DFT results

Formula  Symmetry  System  Functional  Remark  Result
monoclinic HfO2  P2_1/c  C_O-Mg_Hf, charge +1, spin 1/2, on the O site with 3 Hf at a mean 2.08 Å, about C1 symmetry, nucleus: O with 1 C at 1.43 Å, 2 Hf at 2.19 to 2.21 Å and 1 Mg at 2.46 Å, 1.43 Å from the atom with the most spin  HSE06 hybrid DFT  -  ¹⁷O A_iso -12.6 MHz; ¹⁷O anisotropic hfi parameter (A∥ − a)/2 -17.2 MHz; ¹⁷O nuclear quadrupole coupling e²Qq/h -7.30 MHz; nuclear quadrupole coupling asymmetry η 0.40; atomic spin population (Voronoi partitioning) 0.097 electrons; integrated s spin density inside the atomic PAW sphere 0.002 electrons
α-Al2O3  -  C_Al-Ca_Al, charge -1, spin 1/2, about C1 symmetry, nucleus: O with 3 Al at 1.78 to 1.85 Å, 2.48 Å from the atom with the most spin  DD-PBE0 on HSE06 geometries  -  ¹⁷O A_iso -16.0 MHz; ¹⁷O anisotropic hfi parameter (A∥ − a)/2 -4.60 MHz; ¹⁷O nuclear quadrupole coupling e²Qq/h 3.83 MHz; atomic spin population (Voronoi partitioning) 0.028 electrons
monoclinic ZrO2  P2_1/c  Sc_Zr-H_i, charge +1, spin 1/2, about C1 symmetry, nucleus: O with 3 Zr at 2.06 to 2.17 Å, 2.8 Å from the atom with the most spin  HSE06 hybrid DFT  a lower, rearranged state exists  ¹⁷O A_iso -3.81 MHz; ¹⁷O anisotropic hfi parameter (A∥ − a)/2 -4.54 MHz; ¹⁷O nuclear quadrupole coupling e²Qq/h 0.61 MHz; nuclear quadrupole coupling asymmetry η 0.51; atomic spin population (Voronoi partitioning) 0.025 electrons; integrated s spin density inside the atomic PAW sphere 0.001 electrons